Computed values

crystal & symmetry & case & theory & remark & N↑ − N↓ in the atom's Voronoi cell [electrons] \\
\hline
diamond cubic Si & - & Zn$_\text{Si}$–H$_\text{i}$, charge 0, spin 1/2, about C1 symmetry, nucleus: Si with 3 Si at 2.32 to 2.36 Å and 1 Zn at 2.37 Å, 4.0 Å from the atom with the most spin & DD-PBE0 on HSE06 geometries & probably depends on the cell's size & 0.106 \\
quartz (SiO$_{2}$) & #154 & H$_\text{i}$ center, charge 0, spin 1/2, about C2 symmetry, nucleus: Si with 4 O at 1.61 to 1.62 Å, 2.47 Å from the atom with the most spin, mean of 2 alike & r²SCAN on HSE06 geometries & this charge is never the stable one & -0.001 \\
4H-SiC & #186 & C$_\text{Si}$–V$_\text{Si}$, 4H polytype, charge -1, spin 3/2, on the hexagonal site of Si and the quasi-cubic site of Si, about Cs symmetry, nucleus: C with 3 Si at 1.82 to 1.84 Å, 3.41 Å from the atom with the most spin, mean of 2 alike & r²SCAN on HSE06 geometries & - & 0.566 \\
monoclinic HfO$_{2}$ & #14 & Al$_\text{Hf}$–V$_\text{O}$, charge 0, spin 1/2, on the O site with 3 Hf at a mean 2.08 Å, about C1 symmetry, nucleus: Hf with 7 O at 2.05 to 2.25 Å, 3.38 Å from the atom with the most spin & PBEsol on HSE06 geometries & - & 0.008 \\
β-Si3N4 & P63/m & B on Si's site next to P on Si's site, charge -1, spin 1/2, about C1 symmetry, nucleus: P with 4 N at 1.67 to 1.79 Å, part of the defect and with the most spin & PBEsol on HSE06 geometries & this charge is never the stable one & 0.331 \\